Calculated properties

Formula	Case	Theory	Remark	Quadrupole coupling C_Q of ⁶⁷Zn [MHz]	Field-gradient asymmetry η
reduced-density amorphous InGaZnO4 (ρ = 5.53 g cm⁻³)	Zn atom (bonded to 4 O; 3.48 Å from the defect) at an O vacancy (charge +2; the missing O was bonded to 1 In, 2 Ga and 1 Zn; nearest metals In at 2.4 Å, Ga at 2.5 Å, Zn at 2.5 Å, Ga at 2.7 Å and Ga at 3.3 Å)	r2SCAN	such values missed their lab check; a learned potential made the glass	30.1	0.53